[DFT (r2SCAN)] Fe2CoAl (P4/nmm), (113)-oriented surface: surface formation energy = 2.41 J/m2
[r²SCAN+rVV10] CuCdGaS3 (C222_1), (021)-oriented surface: surface formation energy = 0.71 J/m2
[DFT (r2SCAN)] Ba2TiSnO6 (Fm-3m), (100) surface: surface formation energy = 1.16 J/m2
[DFT (r2SCAN)] Li2Ca2Ta3O10 (I4/mmm), (103)-oriented surface: surface formation energy = 0.97 J/m2
[r²SCAN+rVV10] antimony selenobromide (Pnma), (103)-oriented surface: surface formation energy = 0.26 J/m2
[DFT (r2SCAN)] TmNiSi2 (Cmcm), (001)-oriented surface, no spin: surface formation energy = 1.52 J/m2
[DFT (r2SCAN)] Li2Ni5O9 (P1), (10-1)-oriented surface: surface formation energy = 0.89 J/m2
[DFT (r2SCAN)] BaAuSi (P213), (520) surface: surface formation energy = 0.72 J/m2
[DFT (r2SCAN)] ScNiSn (Pnma), (201)-oriented surface, no spin: surface formation energy = 1.35 J/m2
[DFT (r2SCAN)] Rb2Sc2In2O7 (P-31m), (0001)-oriented surface: surface formation energy = 0.81 J/m2
[DFT-PBEsol] LaAu3In4 (P4/mmm), (112) surface: surface formation energy = 0.78 J/m2
[DFT (r2SCAN)] Sc5OsZn4 (R-3m), (0001)-oriented surface: surface formation energy = 1.55 J/m2
[DFT (r2SCAN)] scandium pyrogermanate (P-1), (01-2)-oriented surface: surface formation energy = 0.74 J/m2
[r²SCAN+rVV10] ErZnAsO (P4/nmm), (101)-oriented surface: surface formation energy = 1.19 J/m2
[DFT (r2SCAN)] Sm6RuO12 (R-3), (10-10)-oriented surface: surface formation energy = 1.05 J/m2
[r²SCAN+rVV10] AgCuZnSiTe4 (I-4), (001)-oriented surface (remark: may be polar): surface formation energy = 0.97 J/m2
[DFT (r2SCAN)] Fe4CoB2P (I4/mcm), (001)-oriented surface: surface formation energy = 1.81 J/m2
[DFT (r2SCAN)] MgMn2As2 (P-3m1), (01-11)-oriented surface: surface formation energy = 0.96 J/m2
[r²SCAN+rVV10] cubic Rb3Bi, (111)-oriented surface: surface formation energy = 0.24 J/m2
[DFT (r2SCAN)] Ag2ZnGeSe2S2 (Pmn2_1), (110)-oriented surface: surface formation energy = 0.22 J/m2
[DFT (r2SCAN)] MnCo5Al4 (P4/mmm), (111)-oriented surface: surface formation energy = 2.47 J/m2
[r²SCAN+rVV10] α-KNO3 (Pnma), (210) surface: surface formation energy = 0.25 J/m2
[DFT (r2SCAN)] Ca2V2O7 (P-1), (010) surface: surface formation energy = 0.41 J/m2
[DFT (r2SCAN)] α-bismuth niobate, (010)-oriented surface: surface formation energy = 0.68 J/m2